Calculated properties

Formula & Symmetry & System & Theory & Remark & Quadrupole coupling eQVzz/h of ²³Na [MHz] & Net spin on the atom (in its Voronoi cell) [electrons] \\
\hline
alpha-Al2O3 & R-3c & Na on Al's site, charge -1, spin 1/2, about C1 symmetry, nucleus: Na with 6 O at 2.04 to 2.25 Å, part of the defect, 2.1 Å from the atom with the most spin & PBEsol on HSE06 geometries & - & 4.61 & 0.011 \\
MgO & Fm-3m & Na_Mg-Na_Mg associate, charge -1, spin 1/2, about C2v symmetry, nucleus: Na with 6 O at 2.21 to 2.30 Å, part of the defect, 2.3 Å from the atom with the most spin, mean of 2 alike & r²SCAN on HSE06 geometries & HSE06, which gave the structure, may spread the hole too far & 2.30 & 0.002 \\